{"compound": "KUS3", "space_group": "Pnma", "method": "r2SCAN with independent particles and HSE06's gap", "high-frequency dielectric constant ε_∞ in the independent-particle approximation": 5.46, "photovoltaic efficiency limit for an absorber thickness of 30 nm [%]": 4.0, "α(589 nm) [per μm]": 0.00}